Computed values

1. indium gallium zinc oxide (space group P2/m, no. 10), vacancy–hydrogen defect pair (V_In–H_i), cation-ordered structure, In site coordinated by 6 O, average distance 2.19 Å, total magnetic moment 2 μB for q = +2 and 1 μB for q = +1: DD-r2SCAN (remark: the same atoms are lower as another defect; one vibration describes it poorly; from an extrapolated curve; such barriers missed their lab check, and real ones can be far lower) hole capture barrier Eb (classical, CCD, initial charge state q = +1) 0.05 eV, Marcus barrier height for hole trapping at the defect with charge +1 0.05 eV
2. alpha-quartz germanium(IV) oxide (space group P3121, no. 152), titanium at the germanium position, spin-polarized, total moment 1 μB at charge state +1 and 0 μB at charge state 0: DD-r2SCAN + one-dimensional multiphonon theory with HSE06 coupling (remark: the same atoms are lower as another defect; the carrier changes its orbital on the way; from an extrapolated curve; near or past the s-wave limit, so it only shows fast capture; such values missed their lab check badly, and real capture can be far faster) direct nonradiative multiphonon hole capture cross section at T = 300 K, initial charge state 0 6e-15 cm²
3. CHNH adsorbed on Al/Cu-terminated θ-CuAl2(101): rev-vdW-DF2 Bader net charge Q_ads -1.20 e, work function change upon adsorption at one adsorbate per 1.41 nm² -0.38 eV, upper end of the adsorbate's harmonic vibrational spectrum 3340 cm⁻¹
4. indium aluminum phosphide (InAl3P4) (space group P-43m, no. 215), ruthenium at the aluminum position, ordered alloy: r2SCAN with HSE06 band edges (remark: less sure for a partly filled d or f shell; a charge may not be stable; the host's gap may be too narrow) transition level ε(−/2−) measured from the VBM 2.33 eV, transition level ε(−/2−) measured down from the CBM 0.07 eV
5. adsorbate-free cubic-phase TaN(100) with structural distortion, Si atom (bonded to 3 H and Si) of intact adsorbed Si2H6, adsorbate coverage of 0.65 per nm²: PBEsol ΔSCF on r2SCAN+rVV10 geometries (remark: its lab check passed, but had no case like this; the thin slab distorts; the surface is metastable, as it has a lower form; the slab is probably too thin, so it may be 0.4 eV off; at best metastable, as a reacted form is lower) Si 2p3/2 BE (vs. EF, one-point calibration to experiment) 100.62 eV
6. amorphous phase of In-Ga-Zn-O with 1:2:1 cation stoichiometry, O atom (neighbours Zn at 1.92 Å (which has 4 O), Ga at 1.99 Å (5 O), Ga at 2.09 Å (6 O), In at 2.18 Å (6 O)), pristine, quenched model 8: r2SCAN meta-GGA (remark: not checked against measurements; a learned potential made the glass) O 1s XPS binding energy shift (initial-state approximation) referenced to the mean of all O sites in the defect-free film -0.20 eV
7. H at an interstitial site in amorphous Ga-Zn oxide (Ga:Zn = 1:1 at. ratio), simulation cell of 162 atoms, sample ID 4: HSE06 + transition-state theory with r2SCAN prefactors (remark: a learned potential made the glass; the activation energy is too high, to judge by measurements) defect diffusivity at 100 °C in charge state +1, as log10(D in cm²/s) -16.3, defect diffusivity at 200 °C in charge state +1, as log10(D in cm²/s) -13.1, defect diffusivity at 300 °C in charge state +1, as log10(D in cm²/s) -11.0, defect diffusivity at 400 °C in charge state +1, as log10(D in cm²/s) -9.7
8. tetragonal SrTiO3(001) exposing a bare SrO surface plane, etch step COF2(g) → COF (on 1 O and 2 Sr) + F (on 3 Sr and 1 Ti), with the surface's Ti-O, Sr-O and Sr-O parted (COF2 breaking its C-F bond), surface unit cell of 1.21 nm²: r2SCAN+rVV10 (remark: not checked against measurements) reaction energy relative to the separated reactants -4.07 eV
9. initially bare MgO(100), with O replaced by 2 F at 0.7 per nm², recoil ejection of F from the surface, F atom 1.86 Å below the topmost atom, with 5 F-Mg bonds to the surface, recoil along the outward surface normal, 1.41 nm² cell, 0 K: r2SCAN meta-GGA (remark: not checked against measurements) neutral F removal energy at frozen geometry 7.54 eV
10. clean amorphous HfO2 with adsorbed CO, associative (non-dissociative) adsorption at 0.84 nm⁻²: r2SCAN+rVV10 (remark: one small patch, and a learned potential made the glass) E_def(surface) 0.06 eV, adsorbate contribution to the deformation energy 0.00 eV, adsorbate-slab interaction energy, excluding deformation energies -0.88 eV, non-local van der Waals contribution to the adsorption energy -0.14 eV, change in vibrational zero-point energy (ZPE) due to adsorption 0.06 eV, highest normal-mode wavenumber of the adsorbate in the harmonic approximation 2221 cm⁻¹
11. alpha-Ga2O3 (space group R-3c), Rh on Ga's site: DD-RSH-CAM (remark: the carriers may be the host's own; a charge may not be stable; a further charge may be stable) most positive stable charge state 4 e
12. H-terminated Ge(111) (one H per surface Ge atom), recoil ejection of H from the surface, topmost H, bonded to 1 surface Ge atom, initial velocity along the outward normal, 1.25 nm² supercell, T = 0 K: RPBE on r2SCAN geometries (remark: the same calculation in r2SCAN missed its lab check on differences between elements' cohesive energies) neutral H removal energy at frozen geometry 2.96 eV
13. baddeleyite (zirconium(IV) oxide), carbon–titanium defect pair (C_O–Ti_Zr), charge +1, spin 1/2, on the O site with 3 Zr at a mean 2.09 Å, about C1 symmetry, nucleus: Zr with 6 O at 2.04 to 2.28 Å and 1 C at 2.69 Å, 2.69 Å from the atom with the most spin: DD-PBE0 on HSE06 geometries (remark: hardly checked against measurements for such a metal; this charge is never the stable one; the isotropic part is numerically unsure by about 3 MHz; the isotropic part lacks core polarization) ⁹¹Zr isotropic hyperfine coupling constant -7.22 MHz
14. (101) surface of α-cristobalite SiO2 with a single-silanol density of 4.9 nm⁻², etch step (*O)3Si(SH) + H2O(g) → (*O)2Si(OH)(SH) + *OH (H2O breaking the Si-O back bond), 1.63 nm² supercell: HSE06-D3(BJ)//r2SCAN+rVV10 with a ωB97M-V cluster correction (remark: not checked against measurements) adsorption energy E_ads before reaction (negative = exothermic) -0.72 eV
15. H2O* + Cl* → HCl* + OH* on Rh(100): harmonic transition-state theory on rev-vdW-DF2 (remark: this method missed its lab check on barriers; only an estimate, as no saddle converged; a reactant or product has no intact minimum) log10 k_fwd (s⁻¹ per site, unit coverages) at 200 °C -4.2, log10 k_fwd (s⁻¹ per site, unit coverages) at 300 °C -1.2, log10 k_fwd (s⁻¹ per site, unit coverages) at 400 °C 0.9
16. product complex (PC) for the ligand exchange MoOF4(g) + Al(C2H5)3(g) → MoO(C2H5)F3(g) + Al(C2H5)2F(g), spin-zero state: PW6B95-D3(BJ)//ωB97X-D3(BJ) (remark: not checked against measurements) 298 K enthalpy referenced to the isolated reactants -216.8 kJ/mol
17. NH3 adsorbed on Ru(0001) already carrying 11.8 F adatoms per square nanometre, 1.02 nm² surface supercell: r2SCAN+rVV10//rev-vdW-DF2 (remark: the same calculation in rev-vdW-DF2 missed its lab check on clean surfaces) E_ads (negative if bound) -2.21 eV, adsorption energy relative to that on the clean surface (positive = destabilized) -0.91 eV
18. polar orthorhombic (Pca21) Hf0.5Zr0.5O2 with Gd on 6.25% of the cation sites, Si on 3.12% of the cation sites and compensating vacancies on 1.56% of the O sites, stress-free, one quasi-random Zr15Hf14Gd2SiO63 cell, single domain, axis 1 the long one and 3 along the polarization as counted from fluorite: r2SCAN+rVV10 (remark: not checked against measurements) e33 -0.76 C/m2, e31 -0.81 C/m2, e32 -1.07 C/m2, e15 0.07 C/m2, e24 0.81 C/m2
19. one Ar atom on free-standing graphene with a Stone-Wales defect: RPBE-D3(0) on r2SCAN+rVV10 geometries (remark: r2SCAN+rVV10 missed its lab check on the few such cases measured) adsorption energy E_ads in the physisorbed state (negative when bound) -0.082 eV
20. polar orthorhombic (Pca21) Hf0.5Zr0.5O2 with Mg on 6.25% of the cation sites and Nb on 12.5% of the cation sites, stress-free, one quasi-random Hf13Zr13Nb4Mg2O64 cell, single domain, axis 1 the long one and 3 along the polarization as counted from fluorite: HSE06 hybrid DFT (remark: not checked against measurements) d33 piezoelectric coefficient -1.8 pm/V, d31 piezoelectric coefficient -9.0 pm/V, d32 piezoelectric coefficient -1.8 pm/V, d15 piezoelectric coefficient -6.0 pm/V, d24 piezoelectric coefficient 7.1 pm/V, substrate-clamped piezoelectric response d33,f along c -4.04 pm/V
21. ceric oxide (space group Fm-3m, no. 225), cleavage fracture on (110) planes, fluorite-type, stepped fracture plane, in-plane cell dimensions 3.85 Å and 10.88 Å: PBEsol on rescaled r2SCAN geometries (remark: not checked against measurements; may depend on the slab's thickness) relaxed cleavage energy (sum over both faces, most stable structure found in r2SCAN) 2.08 J/m²
22. second intermediate in the aqueous cleavage of the Si-Ge bond of SiH3-GeH3 (a cluster model of SiGe) by F⁻ with NH4⁺, 3 further explicit waters, etchant at 1 mol/L, its parts already together, associative path; at this point: with the bond broken and a new group on the center: ωB97M-V/SMD//B3LYP-D4 Si-Ge Wiberg bond order (bond to the leaving group) 0.07, IAO net charge q(Si) of the central atom 1.01 e, IAO charge q(Ge) of the leaving atom -0.32 e, Si-F WBO (newly formed bond) 0.54
23. A-lanthanum sesquioxide, interstitial oxygen, total magnetization (μB): 0 for q = +2, 1 for q = +1, metastable minimum for q = +1: HISS (remark: one charge is never the lowest (negative U); this method missed its lab check) transition level ε(2+/+) measured from the VBM 1.77 eV, transition level ε(2+/+) measured down from the CBM 4.12 eV
24. gas-phase TS for protolytic formation of SiCl(NH2)3 from SiCl2(NH2)2 and NH3 with release of HCl, along the singlet reaction coordinate: ωB97X-D3(BJ) breaking silicon–chlorine bond distance 3.36 Å, MBO(Si–Cl) for the breaking bond 0.10, breaking hydrogen–nitrogen bond distance 1.29 Å, MBO(H–N) for the breaking bond 0.42, d(Si–N) of the forming bond 1.78 Å, MBO of the forming Si–N bond 0.98